First-principles data

compound & case & functional & remark & C 1s core-level binding energy (CLBE, from the surface's pre-adsorption vacuum level, aligned to one measured peak) [eV] \\
\hline
α-cristobalite SiO2(101) with 4.9 single silanols per nm² & C atom (in C4H12N2Sb; bonded to 3 H and N; one of 4 alike) of the adsorbed product of the step O-H* + Sb(NMe2)3 → O-Sb(NMe2)2* + HNMe2, coverage 0.61 per nm² & r²SCAN ΔSCF on r²SCAN+rVV10 geometries & its lab check passed, but had no case like this; the product may have lower forms; less sure, as electrons probably drifted into a level that the hole pulls down & 291.07 \\